Formula, Symmetry, Case, Theory, Result
Co6Sn5Al, Cmmm, no spin, HSE, DOS near EF (about ±0.4 eV) 0.516 states/eV per atom; E − E(FM start) 567.4 meV per Co atom
Y₄Sb₃Bi, "Pmmm, orthorhombic", -, LDA, DOS near EF (about ±0.4 eV) 0.152 states/eV per atom